Computed values

formula  space group  system  theory  remark  result
SbBN2  P-3m1  C substituting for N (next to 3 Sb), 1 in 16  DFT (LDA)  doubtful  net spin magnetization integrated over the cell 0.367 Bohr magnetons; largest local spin magnetic moment μ_spin 0.284 Bohr magnetons
trigonal indium gallium selenide InGa3Se4  P3m1  tin at the gallium position (Sn_Ga) (site 3 of 3), 8.33% Sn  DFT (LDA)  doubtful  net spin magnetization integrated over the cell 0.009 Bohr magnetons; largest local spin magnetic moment μ_spin 0.001 Bohr magnetons
trigonal In3As2Sb  P3m1  neutral antimony vacancy (V_Sb), 24-atom cell  DFT-r2SCAN  doubtful: the moment doesn't fit the electron count, so bands are partly filled on this k-mesh  net spin magnetization integrated over the cell 0.532 Bohr magnetons; largest local spin magnetic moment μ_spin 0.057 Bohr magnetons
Al4Te2SeS  P3m1  neutral Al vacancy (site 1 of 4), 32-atom cell  PBE+D3  doubtful  net spin magnetization integrated over the cell 0.442 Bohr magnetons; largest local spin magnetic moment μ_spin 0.077 Bohr magnetons
monoclinic SnSi2O6  C2  aluminum at the tin position (Al_Sn), 1 in 4  DFT-r2SCAN  -  net spin magnetization integrated over the cell 1 Bohr magnetons; largest local spin magnetic moment μ_spin 0.160 Bohr magnetons
rhombohedral SrTiO3 (strontium titanium trioxide)  R3m  neutral strontium vacancy (V_Sr), 35-atom cell  DFT (LDA)  doubtful: the moment doesn't fit the electron count, so bands are partly filled on this k-mesh  net spin magnetization integrated over the cell 1.067 Bohr magnetons; largest local spin magnetic moment μ_spin 0.053 Bohr magnetons
tetragonal Li5Cl4Br  I4/mmm  neutral lithium vacancy (V_Li) (next to 6 Cl), 50-atom cell  DFT-PBEsol  doubtful  net spin magnetization integrated over the cell 0.492 Bohr magnetons; largest local spin magnetic moment μ_spin 0.045 Bohr magnetons
Sc2InAlO6  R3  Er substituting for Sc (site 2 of 2), 1 in 8  DFT-PBEsol  -  net spin magnetization integrated over the cell 3 Bohr magnetons; largest local spin magnetic moment μ_spin 2.861 Bohr magnetons
hexagonal YN (yttrium(III) nitride)  P63/mmc  oxygen at the nitrogen position (O_N), 1 in 24  r²SCAN+rVV10  doubtful  net spin magnetization integrated over the cell 0.000 Bohr magnetons; largest local spin magnetic moment μ_spin 0.000 Bohr magnetons
monoclinic Si5GeN8  Pm  neutral interstitial fluorine (F_i), 28-atom cell  mBJ  doubtful  net spin magnetization integrated over the cell 0.241 Bohr magnetons; largest local spin magnetic moment μ_spin 0.047 Bohr magnetons
monoclinic zirconium titanium oxide ZrTi3O8  Pm  neutral titanium vacancy (V_Ti) (site 2 of 3), 24-atom cell  PBEsol+U  -  net spin magnetization integrated over the cell 2 Bohr magnetons
tetragonal NaH (sodium hydride)  I4/mmm  neutral hydrogen self-interstitial (H_i), under +0.5% of biaxial strain in the (001) plane, 32-atom cell  DFT-PBEsol  -  net spin magnetization integrated over the cell 1 Bohr magnetons; largest local spin magnetic moment μ_spin 0.061 Bohr magnetons